| crystal | case | theory | remark | r(Ru–O) for the bond formed, product structure [Å] | r(C–In) for the bond formed, product structure [Å] |
|---|---|---|---|---|---|
| amorphous InGaZnO4 with 6.9 OH/nm² | reaction RuCp2 → Ru(C5H5)* + C5H5* (RuCp2 = bis(cyclopentadienyl)ruthenium), 1.16 nm² of surface per supercell | r2SCAN+rVV10 | one patch of a glass that a learned potential made; other bonds change too; the slab has a lower form | 2.08 | 2.28 |